First-principles data

Compound	System	Functional	Remark	Initial-state In 1s core-level shift (CLS) from the mean In binding energy in the defect-free film [eV]	Initial-state In 1s core-level shift (CLS) from the same atom's binding energy in the pristine structure [eV]
amorphous InGaZnO4 of low density (5.53 g/cm³)	In atom (bonded to 5 O; 2.94 Å from the defect) at interstitial H (charge -1; as H on metal; nearest metals In at 1.7 Å, Ga at 2.9 Å, In at 2.9 Å, Ga at 3.4 Å and Ga at 3.5 Å)	DFT-r2SCAN	not checked against measurements; a learned potential made the glass; usually not the lowest form at this charge; includes a lasting rearrangement of the glass; without the cell's charged background, about 0.2 eV higher per unit of positive charge; with the core hole its sign may differ	0.51	0.09